crystal & symmetry & case & theory & remark & result \\
\hline
Ba2Cu5Zn5 & Pmmm & - & r²SCAN & - & mean Bader basin volume (Ba) 25.0 Å³; mean Bader basin volume (Cu) 16.2 Å³; mean Bader basin volume (Zn) 17.5 Å³ \\
orthorhombic Y2Rh2Zn & Immm & - & r²SCAN & - & interband ε2 (3 eV) 15; interband ε2 (5 eV) 6.4 \\
La6RhGe2S14 & P1 & - & r²SCAN & - & electron mass (at 6° from the normal to the bc plane) 1.8 m_e; electron mass (at 2° from b) 2.1 m_e; electron mass (at 7° from the normal to the ab plane) 7.5 m_e \\
monoclinic PbC10N2H8Br2 & C2/m & - & HSE06 & - & calculated least direct gap 3.16 eV; calculated band gap with spin-orbit coupling 2.97 eV; calculated least direct gap with spin-orbit coupling 3.10 eV \\
tetragonal YZr2Rh3 & P4/mmm & - & r²SCAN & - & bulk modulus 137 GPa \\
tetragonal BaRuGaP & P4/nmm & - & r²SCAN & elastically unstable & elastic constant (C11) 114 GPa; elastic constant (C12) 48.2 GPa; elastic constant (C13) 31.1 GPa; elastic constant (C33) 94.2 GPa; elastic constant (C44) -16.5 GPa; elastic constant (C66) 65.9 GPa \\
Sr2NpHfO6 & C2/m & - & r²SCAN & - & net moment 0.00 μB per atom \\
Fe4Te3Se & P1 & - & r2SCAN+rVV10 & - & electron mass (at 12° from a) 2.5 m_e; electron mass (at 20° from [01−1]) 3.9 m_e; electron mass (at 24° from the normal to the ac plane) 11 m_e \\
orthorhombic Ti4NbZn3 & Pmmm & - & r²SCAN & - & energy of formation -0.17 eV per atom \\
Ca2MnO4 & I41/acd & - & r2SCAN+U & - & gap slope with pressure 31.7 meV/GPa; calculated gap slope with log volume -4.96 eV; calculated least direct gap slope with log volume -4.97 eV; log moment slope with log volume 0.44; hydrostatic bulk modulus 156 GPa \\
orthorhombic GdY2Mg3ZnGa2 & Amm2 & 155Gd Mössbauer spectrum & r²SCAN & - & isomer shift against a source in SmPd3 (Gd) 0.39 mm/s; quadrupole coupling (Gd) 4.92 mm/s; field gradient Vzz (Gd) 11.2 ×10²¹ V/m²; field gradient's asymmetry (Gd) 0.97 \\
tetragonal TiCuGe & I4/mmm & - & r²SCAN & - & nearest neighbours (Cu–Ge) 2.52 Å; nearest neighbours (Ti–Ge) 2.59 Å \\
Mg3Au4Al4 & Immm & - & r²SCAN & - & permittivity at 633 nm (ε1) -16; permittivity at 633 nm (ε2) 18 \\
monoclinic Fe2NbTe3 & P21/m & - & r2SCAN+rVV10 & - & elastic constant (C11) 38.8 GPa; elastic constant (C12) 14.2 GPa; elastic constant (C13) 20.4 GPa; elastic constant (C22) 78.5 GPa; elastic constant (C23) 19.5 GPa; elastic constant (C33) 80.8 GPa \\
trigonal SrCaAg2Zn2 & P-3m1 & - & r²SCAN & - & mean Bader basin volume (Sr) 21.3 Å³; mean Bader basin volume (Ca) 14.4 Å³; mean Bader basin volume (Ag) 30.6 Å³; mean Bader basin volume (Zn) 24.1 Å³ \\
monoclinic YAu6In & C2/m & - & r²SCAN & - & volume 19.1 Å³ per atom \\